Computed values

- PrRhSi [P4/nmm, No. 129]: r2SCAN (remark: doubtful) formation energy -1.0 eV per atom
- LiAg3TiSe2S2 [Cmm2, No. 35]: PBEsol formation energy -0.7 eV per atom
- CaMgAu2 [P4/mmm, No. 123]: MS-B86bl formation energy -0.7 eV per atom
- Sc2Rh4Cu2B [I4/mmm, No. 139]: HSE06 formation energy -0.9 eV per atom
- LiZn2AlSe4 [I-4, No. 82]: PBEsol formation energy -0.9 eV per atom
- Ta3W5 [I-4m2, No. 119]: LDA (remark: doubtful: it includes the strain energy of another functional's geometry) formation energy -0.1 eV per atom
- KTlTe2 [I4/mcm]: PET-OMAD-S+D3(BJ) (machine-learned potential) formation energy -0.5 eV per atom
- IrPtGeSi [Pmn2_1, No. 31]: BEEF-vdW formation energy -0.5 eV per atom
- elpasolite cesium lithium lanthanum chloride: PET-OMAD-S (machine-learned potential) formation energy -2.0 eV per atom
- Ti4SbN2S [P-6m2, No. 187]: LDA formation energy -1.7 eV per atom
- Ti2BC [Amm2, No. 38]: PBEsol formation energy -0.8 eV per atom
- MgCdHgZnS4 [Pm, No. 6]: WC (remark: doubtful: it includes the strain energy of another functional's geometry) formation energy -0.8 eV per atom